Calculated properties

orthorhombic BaMgTe2 (Cmcm, No. 63); MGGAC; computed Eg (direct): 2.476 eV
rhombohedral ordered Mg0.5Cd0.5S (R3m, No. 160), -0.75% (0001) biaxial strain; CHGNet 0.3.0 (machine-learned potential); V/N: 25 Å3/atom
tetragonal Y3Ru2Ag (P4/mmm, No. 123); PBEsol; DOS near EF (about ±0.4 eV): 0.518 states/eV per atom; frequency of the highest optical mode at Γ in the computed cell: 213.7 cm-1
orthorhombic Cu2CaGeS2Te2 (Fmm2, No. 42); r²SCAN; ΔEf: -0.7 eV/atom
tetragonal NbZn2Ga (P4/mmm, No. 123), uniaxial [100] strain of -2.25%, laterally clamped; PET-OMat-S (machine-learned potential) (remark: without LO-TO splitting); top zone-centre optical mode: 251 cm-1
tetragonal Ti2NbSi2 (P4/mbm, No. 127), uniaxial strain ∥ [110]: +3%; WC; computed E_gap: 0.0 eV
monoclinic ordered Cd0.75Hg0.25Te (Pm, No. 6); evGW0@r²SCAN; computed Eg (direct): 1.046 eV [experimental value: Cd0.75Hg0.25Te (alloy, F-43m): optical gap = 1.03 eV (film, electrodeposited, annealed at 300 C, optical absorption)]
tetragonal Al2CTe (I-42d, No. 122); LDA; me*: 0.29 m0
CaCuAl (I4/mmm); LDA; ΔEf: -0.3 eV/atom
rhombohedral Sc4PdNi2Cu (R-3m, No. 166), sheared by +3% between the [0001] and [1-100] axes; r²SCAN (remark: without LO-TO splitting); top zone-centre optical mode: 269 cm-1
hexagonal ordered Mg0.75Cd0.25O (P-6m2, No. 187); SevenNet-l3i5 (machine-learned potential); lowest optical-branch frequency at the BZ center (negative for an imaginary mode): 110.8 cm-1
cubic ordered Sc0.75Al0.25N (Pm-3m, No. 221), uniaxial strain ∥ [001]: -0.75%; r²SCAN; energy difference ΔE with respect to the unstrained lattice: 0.783 meV per atom; σ_uniaxial (tensile > 0): -2.817 GPa
triclinic Cs3La3Te2S4 (P1, No. 1); LDA (remark: doubtful: it includes the strain energy of another functional's geometry); ΔEf: -1.8 eV/atom
GeAs2STe3 (R3m), on the lattice of GeSb2STe3; r²SCAN; DOS near EF (about ±0.2 eV): 0.041 states/eV per atom
rhombohedral In3Ga4P6As (R3m, No. 160), +3% (0001) biaxial strain; PBEsol; lowest optical-branch frequency at the BZ center (negative for an imaginary mode): 34.75 cm-1
rhombohedral Ba4As2HBr (R-3m, No. 166); PBEsol; V/N: 33 Å3/atom